DFT results

formula  symmetry  case  method  result
monoclinic LaLiSe₄Sr₂  P2/m  -  HISS  V/N 28.6 Å³/atom
tetragonal Al₄GaN₅  I4/m  -  r2SCAN meta-GGA  softest optical mode frequency at q = 0 (negative if unstable) 248.4 cm-1; κl,avg (300 K) 30.47 W/(m·K); lattice thermal conductivity κ⊥ (normal to c) at room temperature 30.82 W/(m·K); c-axis lattice thermal conductivity at room temperature 29.78 W/(m·K); directionally averaged lattice thermal conductivity at room temperature without isotope scattering 30.69 W/(m·K)
tetragonal Cl₄K₂Ni  P4/mmm  -  MS-B86bl  V/N 32.0 Å³/atom
MoPt2Se4Te2  C2/m  -  optPBE-vdW  magnetic moment 0.25 μB per atom
tetragonal AgBSe₂  I4̄2d  -  r2SCAN+rVV10  electron band mass 0.36 m0
Ca3IrC4  C2/m  -  HSE06 hybrid DFT  softest optical mode frequency at q = 0 (negative if unstable) 93.39 cm-1
CuGa2AsS2  I-4m2  -  DFT (PBEsol)  C44 49.65 GPa; Voigt-Reuss-Hill Poisson ratio ν_VRH 0.293; polycrystalline P-wave velocity 5.208 km/s; transverse sound velocity vt of the polycrystalline aggregate 2.818 km/s; Debye characteristic temperature from elastic data 346.6 K
hexagonal CoRuTa  P6₃/mmc  uniaxial strain ε = -1.5% along [0001]  DFT (PBEsol)  calculated bandgap energy 0.00 eV